DFT results

Compound, Space group, System, Theory, Result
Ga2Mg3BaGe2O10ClF, "P21, #4", carriers: electrons, HSE06 hybrid DFT, minimum eigenvalue of the electron effective mass tensor at the HSE06 level 0.39 mₑ; largest principal electron effective mass (HSE06) 0.42 mₑ; assured HSE06 electron DOS effective mass 0.40 mₑ; electron Fermi-surface complexity factor calculated with the HSE06 hybrid functional 1; assured electron complexity factor (HSE06) 1; smallest HSE06 direct gap between the first and second conduction bands near the band edge 1.36 eV
Ni2ZrHf2, "C2/m, #12", -, r2SCAN meta-GGA, K_0 134 GPa
Sn2SrLi2Te4, "R-3m, #166", -, r2SCAN meta-GGA, cell volume per atom 30.9 Å³/atom
Mg5Cd24SnSe30, P1, -, HSEsol, formation energy -0.81 eV/atom
PbGaSbO4, P42/m, -, "a learned potential, on slabs that it relaxed and DFT didn't", "weighted surface energy ⟨γ⟩ from the Wulff construction (slabs optimised with an ML potential, not with DFT) 0.67 J m-2; fractional contribution of the dominant facet family to the Wulff surface area, using MLFF-relaxed rather than DFT-relaxed slabs 46 %; flatness of the Wulff construction from slabs optimized with a machine-learned interatomic potential and not with DFT 1; equilibrium morphology elongation (slabs optimised with an ML potential, not with DFT) 1.03; sphericity Ψ of the Wulff construction from slabs optimized with a machine-learned interatomic potential and not with DFT 0.94"
Be2Hf, "P6/mmm, #191", -, r²SCAN+rVV10, formation energy -0.19 eV/atom
TiGa2O5, "P21/c, #14", -, HSE06 hybrid DFT, computed energy gap 5.11 eV
NbTe2Br2, C2/m, -, r²SCAN+D4, volumetric mass density 5.64 g/cm3
CaBiZnVO6, Pnma, -, r2SCAN meta-GGA, magnetization M 0.00 μ_B/atom
Ta2Al2Cu3LaO12, "Pn-3, #201", neutral O monovacancy, r2SCAN meta-GGA, change in net magnetic moment per vacancy -2.84 μB
Mg23NaON7F24, "P4mm, #99", -, r²SCAN+rVV10, cell volume per atom 10.6 Å³/atom
GaAg9Ru10Zr5Sc10 (001) surface, "I4, #79", slab: large, "BEEF-vdW, on RPBE's structures", energy of adsorption E_ad of hydrogen at the BEEF-vdW level -0.06 eV; BEEF-vdW adsorption energy of CO -0.29 eV; ΔΔE_ads(H − CO) from DFT with BEEF-vdW 0.23 eV